Computed values

According to DFT-HSE06, a Hf_Co center in Co2 Si2 Zr1 in I4/mmm (on 1 of 10 sublattice sites) has a substitution energy of 2.39 eV. At the DFT-PBEsol level, a Pb_As center in As2 Pd4 Sc1 in P42/mnm (on 1 of 8 sublattice sites) shows a substitution energy of 1.24 eV. At the SevenNet-0 (machine-learned potential) level, a Pd_Fe center (12-fold site) in epsilon-Fe5Al8 (on 1 of 10 sublattice sites) shows a substitution energy of -0.71 eV. According to vdW-DF-cx, Sr substituting for Y in CaYIn6 in P4/mmm (1 in 4) (remark: doubtful: it includes the strain energy of another functional's geometry) has a substitution energy of 0.37 eV. At the DFT-PBEsol level, a La_Hf center in Hf1 Ni2 Si2 in I4/mmm (on 1 of 5 sublattice sites) shows a substitution energy of 0.56 eV. According to DFT-r2SCAN, Au substituting for Ni in Rh2NiAl in Fm-3m (1 in 8) has a substitution energy of 0.91 eV. At the DFT-HSE06 level, Zn substituting for Al in Ti3AlC in Pm-3m (1 in 8) shows a substitution energy of 0.44 eV. At the r²SCAN+SOC level, an Ag_Au center in As2 Au3 Cs1 Rb2 in R-3m (on 1 of 12 sublattice sites) (remark: doubtful: it includes the strain energy of another functional's geometry) shows a substitution energy of 0.30 eV. According to DFT-PBEsol, Li substituting for Mg in BaMgAg in Pnma (1 in 8) has a substitution energy of 0.14 eV. At the BLYP level, a Br_O center in alpha-TeO2 in P41212 (on 1 of 16 sublattice sites) (remark: doubtful: it includes the strain energy of another functional's geometry) shows a substitution energy of 2.84 eV. According to DFT (LDA), an In_Rh center in Rh3 W1 in P63/mmc (on 1 of 18 sublattice sites) (remark: doubtful: it includes the strain energy of another functional's geometry) has a substitution energy of 1.35 eV. According to SevenNet-l3i5+D3(BJ) (machine-learned potential), Cl substituting for S (site 2 of 8) in ZrTi2SnS8 in P3m1 (1 in 24) has a substitution energy of -0.71 eV. At the r²SCAN+SOC level, a Cd_Na center in Ge1 In1 Na1 in F-43m (on 1 of 8 sublattice sites) shows a substitution energy of 1.18 eV. According to DFT-r2SCAN, an Au_Rh center in Pt1 Rh2 Zr5 in Fmmm (on 1 of 8 sublattice sites) has a substitution energy of 0.58 eV. At the DFT (LDA) level, P substituting for C in rhombohedral graphite (C) in R-3m (1 in 64) (remark: doubtful: it includes the strain energy of another functional's geometry) shows a substitution energy of 3.42 eV. At the DFT-PBEsol level, Bi substituting for Sn in Ta6CoSn2 in P31m (1 in 6) shows a substitution energy of 1.21 eV. At the DFT-PBEsol level, a Pb_Ga center (6-fold site) in Ga3 K1 in F222 (on 1 of 18 sublattice sites) shows a substitution energy of 0.81 eV. At the DFT-r2SCAN level, K incorporated on the Rb sublattice in CsRbAuP in P2<sub>1</sub>/m, monoclinic (1/8 substitution) shows a substitution energy of 0.00 eV. According to r²SCAN+rVV10, a P_C center in C2 O4 Sn1 in C2/c (on 1 of 12 sublattice sites) (remark: doubtful) has a substitution energy of -0.09 eV. According to DFT-r2SCAN, a Li_Si center in Mn5Si3-type Y5Si3 (on 1 of 12 sublattice sites) has a substitution energy of 3.04 eV. At the BEEF-vdW level, a Pd_Ag center (next to 10 Ag and 2 Pt) in Ag8 Pt1 in I4/mmm (on 1 of 24 sublattice sites) (remark: doubtful: it includes the strain energy of another functional's geometry) shows a substitution energy of -0.17 eV. At the MS-PBEl level, an In_Si center (site 1 of 2) in C5 Mo2 Si2 Ti1 in P3m1 (on 1 of 8 sublattice sites) (remark: doubtful: it includes the strain energy of another functional's geometry) shows a substitution energy of 2.66 eV. At the DFT-PBEsol level, a Mg_Ag center in Ag1 Sc1 Zn2 in F-43m (on 1 of 8 sublattice sites) shows a substitution energy of 0.45 eV. According to DFT (LDA), a Sb_Si center (4-fold site) in Pt2 Pu1 Si2 in Cmme (on 1 of 12 sublattice sites) (remark: not the ground state; doubtful: it includes the strain energy of another functional's geometry) has a substitution energy of 1.62 eV. According to DFT-r2SCAN, Ba substituting for La in RbK2LaBr6 in R3 (1 in 4) has a substitution energy of 3.08 eV. At the rev-vdW-DF2 level, a Ta_Zr center in Hf1 Si8 Ti1 Zr2 in Amm2 (on 1 of 8 sublattice sites) (remark: doubtful: it includes the strain energy of another functional's geometry) shows a substitution energy of 1.34 eV. According to DFT-r2SCAN, a P_Te center in Co2 Pt1 Te4 in I41/amd (on 1 of 16 sublattice sites) has a substitution energy of 0.42 eV. At the WC level, a K_Sr center in Al6 Sr1 Zn2 in P4/mmm (on 1 of 4 sublattice sites) (remark: doubtful: it includes the strain energy of another functional's geometry) shows a substitution energy of 1.62 eV. At the PET-OMAD-S (machine-learned potential) level, Cd substituting for Zn in Y2ZnAl in Amm2 (1 in 6) shows a substitution energy of 0.07 eV. According to r²SCAN+rVV10, a Sb_Al center in Al1 Co2 Si2 in P-3m1 (on 1 of 6 sublattice sites) (remark: doubtful: it includes the strain energy of another functional's geometry) has a substitution energy of 2.49 eV. At the DFT-r2SCAN level, a Te_Sb center in Sb2 Sr2 Zn1 in Ibam (on 1 of 12 sublattice sites) shows a substitution energy of -0.57 eV. At the DFT-PBEsol level, a Ta_Ti center in C4 Hf2 Si1 Ti1 in P3m1 (on 1 of 4 sublattice sites) shows a substitution energy of 0.21 eV.